First-principles data

compound  symmetry  case  theory  remark  result
Ta4CoSi  P4/mcc  neutral Si vacancy, 24-atom cell  DFT (r2SCAN)  -  density of states within about 0.4 eV of the Fermi level 0.782 states/eV per atom
Ca2Pd3Sn2  R3m  -  MS0  -  density of states within about 0.4 eV of the Fermi level 0.491 states/eV per atom
ZrTiSiGe  Pm  neutral Zr-on-Ti antisite (7-fold site), 32-atom cell  DFT (LDA)  doubtful: the average over energy may be far from the value at the Fermi level itself, and can even change the other way  density of states within about 0.4 eV of the Fermi level 0.424 states/eV per atom
orthorhombic VTi3Si2Ge2  Pmmm  neutral Ge vacancy, 32 atoms per supercell  hybrid DFT (HSE06)  -  density of states within about 0.4 eV of the Fermi level 0.478 states/eV per atom
IrRhCoCu  P3m1  Pt substituting for Co, 1 in 9  BEEF-vdW  -  density of states within about 0.4 eV of the Fermi level 0.988 states/eV per atom; spin polarisation near the Fermi level -5.33 %; net spin moment of the cell 25.25 μB; largest spin moment on one atom 1.907 μB
monoclinic barium scandium phosphide (Ba2ScP2)  C2/c  -  hybrid DFT (HSE06)  -  density of states within about 0.4 eV of the Fermi level 0.528 states/eV per atom
tetragonal lanthanum cobalt copper arsenide (La2Co3CuAs4)  P-4m2  -  r2SCAN+rVV10  -  density of states within about 0.4 eV of the Fermi level 0.397 states/eV per atom; spin polarisation near the Fermi level -5.53 %; largest spin moment on one atom 1.692 μB
trigonal zirconium tantalum carbide (ZrTaC2)  P3m1  Pb atom occupying a Ta lattice site (site 2 of 3), 1/9 substitution  SG4  -  density of states within about 0.4 eV of the Fermi level 0.285 states/eV per atom
tetragonal Ga2Cu2Ni2TiHf  P-4m2  neutral Ga on the Ti site, 32 atoms per supercell  r2SCAN+SOC  -  density of states within about 0.4 eV of the Fermi level 0.436 states/eV per atom
cubic strontium titanium ruthenium oxide (Sr2TiRuO6)  Fm-3m  Al atom occupying a Ru lattice site, 1/4 substitution  DFT (r2SCAN)  doubtful  density of states within about 0.4 eV of the Fermi level 0.186 states/eV per atom
trigonal Ta2Hf2S5Se3  P3m1  neutral S on the Se site (site 2 of 3), 36 atoms per supercell  LAK  -  density of states within about 0.4 eV of the Fermi level 0.327 states/eV per atom
rhombohedral intermetallic Mg3ZrCu4  R-3m  Mo atom occupying a Zr lattice site, 1/4 substitution  DFT-PBEsol  -  density of states within about 0.4 eV of the Fermi level 0.447 states/eV per atom
monoclinic tantalum ruthenium silicide (TaRuSi)  P2_1/m  -  hybrid DFT (HSE06)  -  density of states within about 0.4 eV of the Fermi level 0.448 states/eV per atom
hexagonal tantalum molybdenum nitride (Ta2MoN3)  P-62m  neutral N vacancy, 36 atoms per supercell  DFT (LDA)  -  density of states within about 0.4 eV of the Fermi level 0.461 states/eV per atom
In4HgSeTe2  P2/m  Sb substituting for Hg, 1 in 4  N12  -  density of states within about 0.4 eV of the Fermi level 0.383 states/eV per atom
rhombohedral titanium vanadium aluminum carbide (Ti4VAl2C3)  R-3m  B atom occupying a C lattice site (next to 3 Ti and 3 V), 1/12 substitution  r2SCAN+D3(BJ)-ATM  -  density of states within about 0.4 eV of the Fermi level 0.363 states/eV per atom